Simulation summary

V_O with added F near the a-Al2O3/a-In3GaZn2O8 interface, z = 0.4 Å into amorphous In3GaZn2O8, with z = 0 at interface 1 by HSE06 hybrid DFT (remark: one site in one model; a lower structure may be missing; not checked against measurements) → binding energy (positive if bound) relative to interstitial F 5.9 Å into the amorphous In3GaZn2O8 (Fermi level at the VBM of amorphous In3GaZn2O8) 0.81 eV, binding energy (positive if bound) relative to interstitial F 5.9 Å into the amorphous In3GaZn2O8 (Fermi level at mid-gap of amorphous In3GaZn2O8) 0.81 eV, binding energy (positive if bound) relative to interstitial F 5.9 Å into the amorphous In3GaZn2O8 (Fermi level at the CBM of amorphous In3GaZn2O8) 0.81 eV
dried amorphous SiO2, with strained, exposed Si and 1.4 free OH per nm², reaction [C6H6N]* + Ru(tmm)(CO)3 → [C6H6N]Ru(tmm)(CO)2* + CO (Ru(tmm)(CO)3 = tricarbonyl(trimethylenemethane)ruthenium) at a full inhibitor layer of aniline (bound by aniline → C6H6N* + H*; 1.4 per nm²), less one molecule per cell,, 1.45 nm² cell, gas at 10 Pa by transition-state theory on HSE06-D3(BJ)//r2SCAN+rVV10 (remark: not checked against measurements; an unconfirmed saddle; one patch of a glass that a learned potential made; the slab has a lower form; with estimated vibrations) → log10 of the rate constant of the reaction from the adsorbed state in s⁻¹ (250 °C) -7.5
the gas-phase dissociative electron attachment e⁻ + Mo(SiH3)F5 → Mo(SiH3)F4⁻ + F by r2SCAN-D4//ωB97X-D3(BJ) (remark: not checked against measurements) → thermochemical threshold energy at 0 K 0.81 eV
a-InGaZnO (In:Ga:Zn = 4:2:3), Ga atom (bonded to 5 O; 3.50 Å from the defect) at an O vacancy holding one H (charge +1; as H on metal; the missing O was bonded to 3 In; nearest metals In at 2.0 Å, In at 2.2 Å, In at 2.2 Å, Ga at 3.0 Å and Zn at 3.1 Å) by HSE06 on r2SCAN geometries (remark: such values missed their lab check; a learned potential made the glass) → quadrupole coupling C_Q of ⁷¹Ga 13.1 MHz
dissociation of adsorbed CH3CH2CH3 into adsorbed CH3CH2CH2 and H on Ni(111) by harmonic transition-state theory on rev-vdW-DF2 (remark: this method missed its lab check on barriers) → log10 of the forward rate constant in s⁻¹ (200 °C) 5.4, log10 of the forward rate constant in s⁻¹ (300 °C) 6.6, log10 of the forward rate constant in s⁻¹ (400 °C) 7.4, log10 of the backward rate constant in s⁻¹ (300 °C, per site at unit coverages) 7.5, log10 of the reaction probability per collision from the gas (300 °C) -5.6
bare α-Al2O3 (0001) substrate, surface Al atom (bonded to 5 O; 0.7 Å below the adsorbate-free surface's top heavy atom) beside reacted AlEt3 (split into C2H5Al (on O) and 2 × C2H5 (on Al)), coverage 0.73 × 10¹⁴ cm⁻² by HSE06 ΔSCF on r2SCAN+rVV10 geometries (remark: its lab check passed, but had no case like this; its calibration, in a metal, may not carry over; other products may be lower) → core-level Al 2p3/2 binding energy (from the vacuum level of the adsorbate-free surface, calibrated to one measured line) 78.59 eV
clean AlN(10-10) surface, C atom (bonded to 3 H and Si; one of 3 alike) of intact adsorbed SiMe3Cl, coverage 1.08 × 10¹⁴ cm⁻² by HSE06 ΔSCF on r2SCAN+rVV10 geometries (remark: its lab check passed, but had no case like this; at best metastable, as a reacted form is lower) → core-level C 1s binding energy (from the vacuum level of the adsorbate-free surface, calibrated to one measured line) 289.74 eV
the aqueous equilibrium [AlCl(H2O)5]²⁺ + Cl⁻ ⇌ [AlCl2(H2O)4]⁺ + H2O by PBE0-D3(BJ)/SMD//B3LYP-D4 with 12 explicit outer waters (remark: the same calculation in ωB97M-V/SMD missed its lab check; the method's mean absolute error on like measurements is 2.2 log units; a structure keeps a stray imaginary mode) → log10 of the binding constant at 25 °C -5.9
bare CoSi2(111), ending in a Si-Co-Si trilayer, surface Co atom (bonded to 7 Si, and to N of the adsorbate; 0.5 Å below the adsorbate-free surface's top heavy atom) beside intact adsorbed NH2, coverage 0.91 per nm² by PBEsol ΔSCF on r2SCAN+rVV10 geometries (remark: its lab check passed, but had no case like this) → core-level Co 2p3/2 binding-energy shift (relative to the substrate's own line) -0.18 eV
gas-phase reaction TaO(OiPr)3 → Ta(O)H(OiPr)2 + Me2CO by PBE0-D3(BJ) (remark: not checked against measurements) → reaction enthalpy at 298 K 203.8 kJ/mol, reaction entropy at 298 K and 1 bar 200 J/(mol K)
NiHg4 (Im-3m), structure optimized with r2SCAN by LAK + Boltzmann transport with a constant mean free path (remark: not checked against measurements) → transverse orbital magnetoresistance Δρ/ρ (averaged over three axes, with field times mean free path at 100 T nm) 2.1 %, transverse orbital magnetoresistance Δρ/ρ (averaged over three axes, with field times mean free path at 1000 T nm) 91 %, longitudinal orbital magnetoresistance Δρ/ρ (averaged over three axes, with field times mean free path at 100 T nm) 1.1 %, longitudinal orbital magnetoresistance Δρ/ρ (averaged over three axes, with field times mean free path at 1000 T nm) 19 %
O adatom on the clean buckled-dimer Ge(100)-p(2×2) surface, coverage of 0.78 × 10¹⁴ cm⁻² by r2SCAN+rVV10 (remark: a bond of the surface opens) → shortest bond from adsorbate O to surface Ge 1.74 Å
Cu at the Σ5 (210)[001] symmetric tilt grain boundary in bcc Mo, most stable site, one solute atom per 0.89 nm² by r2SCAN meta-GGA → shortest Cu-Mo distance from the solute 2.49 Å, Bader charge of the Cu solute -0.62 e, Voronoi volume of the Cu solute 14.2 Å³
diamond cubic silicon, B–In defect pair (B_Si–In_Si), charge 0, atom: Si with 3 Si at 2.33 to 2.36 Å and 1 In at 2.54 Å, 2.5 Å from the defect by HSE06 ΔSCF on r2SCAN geometries (remark: such values missed their lab check; the ground state's spin is unsure; one k-point can split like atoms by about 0.3 eV; the frozen core may make Si's shifts 10 to 20% too large) → core-level Si 2p binding-energy shift (relative to the perfect crystal) -0.57 eV
InGaZnO4 (amorphous, low density, 5.24 g/cm³), Zn atom (bonded to 5 O at 1.91 to 2.42 Å), melt-quench model no. 2, without defects by r2SCAN with semicore states (remark: such values missed their lab check; a learned potential made the glass) → quadrupole coupling C_Q of ⁶⁷Zn -31.4 MHz
clean Ru(0001) surface, reaction [C5H9O2]* + Ru(tmm)(CO)3 → [C5H9O2]Ru(tmm)(CO)2* + CO (Ru(tmm)(CO)3 = tricarbonyl(trimethylenemethane)ruthenium) at a full inhibitor layer of pivalic acid (bound by tBuCOOH → C5H9O2* + ½ H2; 3.8 per nm²), less one molecule per cell,, in-plane cell area 1.57 nm², pressure of the gas 10 Pa by transition-state theory on r2SCAN+rVV10 (remark: not checked against measurements; from a constrained structure, not a true saddle; the products lie above the transition state; with estimated vibrations) → log10 of the prefactor of the reaction from the adsorbed state in s⁻¹ (250 °C) 12.5, log10 of the rate constant of the reaction from the adsorbed state in s⁻¹ (250 °C) 5.7
the aqueous cleavage of the Si-O bond of Si(OH)3-OPO(OH)2 (a cluster model of phosphosilicate glass) by HF, 3 further explicit waters, etchant at 1 mol/L, associative path by r2SCAN-D4/SMD//B3LYP-D4 (remark: this method missed its lab check; the change with temperature is unreliable) → log10 of the Eyring rate per bond in s⁻¹ (80 °C, 1 mol/L of etchant) 7.1
beta-silicon nitride (P63/m), Ag in an interstitial position, charge +1, atom: Si with 4 N at 1.70 to 1.77 Å, 2.7 Å from the defect by PBEsol ΔSCF on r2SCAN geometries (remark: such values missed their lab check; the frozen core may make Si's shifts 10 to 20% too large) → core-level Si 2p binding-energy shift (relative to the perfect crystal) 0.62 eV
gas-phase reaction MoOCl3 → MoOCl2 + Cl by a collision-limit estimate on CCSD(T)//PBE0-D3(BJ) (remark: not checked against measurements) → log10 of an upper bound on the high-pressure rate constant in s⁻¹ (200 °C) -17.9, log10 of an upper bound on the high-pressure rate constant in s⁻¹ (300 °C) -11.9, log10 of an upper bound on the high-pressure rate constant in s⁻¹ (400 °C) -7.7
gas-phase dissociative ionization e⁻ + AlH(tBu) → Al(tBu) + H⁺ + 2 e⁻ by r2SCAN-D4//ωB97X-D3(BJ) (remark: not checked against measurements) → thermochemical threshold energy at 0 K 15.84 eV
Ir/Cu(110) (single adatom, 3% biaxial tensile strain) by r2SCAN+rVV10 (remark: the adatom is metastable, as it's lower once it enters or rearranges the surface) → energy change on exchange with a surface atom -0.701 eV
elementary step SiCl2I* → SiCl2* + I* at the Co/Si-terminated (100) surface of CoSi by rev-vdW-DF2 (remark: not checked against measurements) → reaction energy (each species adsorbed separately) 0.06 eV
gas-phase reaction Al(C2H5)2(CH3O) → AlH(C2H5)2 + HCHO by RPBE//PBE0-D3(BJ) (remark: the same calculation in ωB97M-V missed its lab check on main-group barriers; the saddle lies below the separated products) → activation enthalpy at 298 K (one step) 171.0 kJ/mol
1st intermediate of Si-N cleavage by aq. OH⁻ (Si(NH2)3-NHCH3, cluster model for SiCN), 3 further explicit waters, etchant at 1 mol/L, associative path; at this point: adduct by B3LYP-D4/C-PCM → Si-N distance (bond to the leaving group) 1.895 Å, Si-O distance (new bond) 1.820 Å, angle between the new bond and the bond to the leaving group 178 degrees
[Al(H2O)6]³⁺ + C3H6NO2⁻ ⇌ [Al(C3H7NO2)(OH)(H2O)4]²⁺ + H2O in water, ligand, in any protonation state: L-alaninate by ωB97M-V/SMD//B3LYP-D4 with no outer waters (remark: this method missed its lab check; the method's mean absolute error on like measurements is 8.1 log units) → log10 of the binding constant at 25 °C 19.3, standard Gibbs energy of reaction at 25 °C -110.0 kJ/mol
hydroxylated monoclinic HfO2(-111) surface (2.3 terminal OH/nm², 2.3 bridging OH/nm²), Cl atom (bonded to Zr) of intact adsorbed ZrCl4, coverage 0.76 × 10¹⁴ cm⁻² by PBEsol ΔSCF on r2SCAN+rVV10 geometries (remark: its lab check passed, but had no case like this; at best metastable, as a reacted form is lower; a bond of the surface opens) → core-level Cl 2p3/2 binding energy (from the vacuum level of the adsorbate-free surface, calibrated to one measured line) 203.39 eV
SiO2/4H-SiC(1-100), Si atom (bonded to 1 F at 1.59 Å and 3 C at 1.84 to 1.89 Å; bonded to the added F; 0.4 Å into the 4H-SiC from the interface) at a Si dangling bond (backed by three C) with added F (charge 0; 0.3 Å into the amorphous SiO2 from the interface) in a stack by HSE06 ΔSCF (remark: atoms' shifts narrowly missed their lab check; one small model of the interface; the frozen core made Si's shifts 12% too large in test molecules) → core-level Si 2p binding-energy shift (relative to the same atom without the defect) 0.94 eV
the gas-phase silylation NiCl2 + Si2H6 → Ni(SiH3)Cl + SiH3Cl by ωB97X-D3(BJ) → Ni-Cl distance (reacting bond in the first reactant) 2.07 Å, Ni-Cl Mayer bond order (reacting bond in the first reactant) 1.15, Hirshfeld charge on the Ni in the first reactant 0.41 e, Si-Si distance (reacting bond in the second reactant) 2.33 Å, Si-Si Mayer bond order (reacting bond in the second reactant) 0.95, Hirshfeld charge on the Si at the reaction site in the second reactant 0.2 e
gaseous Si(GeH3)F3⁻, doublet, anion of: trifluoro(germyl)silane by ωB97X-D3(BJ) → lowest Hirshfeld spin population on one F atom 0.02, highest Hirshfeld spin population on one F atom 0.08
gas-phase ion-pair dissociation e⁻ + RhH(PF3)2 → Rh(PF3)2⁺ + H⁻ + e⁻ by B2GP-PLYP-D3(BJ)//ωB97X-D3(BJ) (remark: not checked against measurements) → thermochemical threshold energy at 0 K 9.78 eV
gas-phase dissociative electron attachment e⁻ + iPr → CH3CH + CH3⁻, parent molecule: isopropyl radical by B2GP-PLYP-D3(BJ)//ωB97X-D3(BJ) (remark: not checked against measurements; a ground state's spin is unsure) → thermochemical threshold energy at 0 K 4.18 eV
near-interface V_N, Si3N4 on the polar faces of Al0.25Ga0.75N, Al0.25Ga0.75N(000-1)/a-Si3N4, N face, interface 2, 2.3 Å into a-Si3N4, site coordinated by 3 Si by TASK (remark: one site in one model; one charge is only metastable; the defect moves or rebonds away from this site; not converged with the cell's size; the same calculation in HSE06 missed its lab check) → transition level above valence band of Al0.25Ga0.75N (-1/-2) 5.31 eV